LN-type ZnSnO3 by PET-MAD-S 1.6 (machine-learned potential) -> average volume per atom 11.3 Å³ per atom
SiCO4, (010) film, ~8 Å thick, indexed on the ordered crystal's axes by HSE06 -> CBM depth below vacuum 2.34 eV
α-cristobalite SiO2, neutral H at an interstitial site (H_{i}), supercell of 24 atoms, under silicon-rich conditions by SCAN (remark: doubtful: it includes the strain energy of another functional's geometry) -> energy of formation 2.31 eV
orthorhombic InAlN2 (Pna2_1) by GGA-PBE -> average volume per atom 13.0 Å³ per atom
Sb4Se5S (Pmn21), sheet, 2 layers by PBE+D3(BJ) -> cleavage energy E_cl 0.51 J m-2
cubic Ni2CuZn (1 1 0) surface (Fm-3m), 4.0-Å-thick slab by GGA-PBEsol (remark: doubtful) -> D(E) averaged from about 0.2 eV below to about 0.2 eV above E_F 0.892 states/eV per atom
rhombohedral Cd2PCl (R3m) by revPBE+D3 -> average volume per atom 28.0 Å³ per atom
Al2Cu, (101) film, roughly 10 Å in thickness, outermost Cu sites occupied by Pt by PW91 -> calculated energy gap 0.00 eV
TiNbO4, (100) film, ~10 Å thick ({110} of the parent tetragonal lattice), outermost O replaced by S by RPBE -> D(E) averaged from about 0.2 eV below to about 0.2 eV above E_F 0.477 states/eV per atom, spin polarization around the Fermi energy 23.64 %, largest atomic spin magnetic moment 0.532 μB
tetragonal NaLiCl2 (P4/mmm) by revPBE+D3(BJ) -> average volume per atom 19.0 Å³ per atom
trigonal CoNi2Al3 (P-3m1), neutral Ni vacancy (V_{Ni}), cell size N_atoms = 36 by GGA-PBEsol -> average outward displacement of the defect's nearest neighbors -0.073 angstrom, maximum change in position of a host atom 0.104 angstrom
CdTiCl6, sheet by GGA-PBEsol -> cell parameter a 6.431 angstrom, separation of the outermost nuclei along the surface normal 2.769 angstrom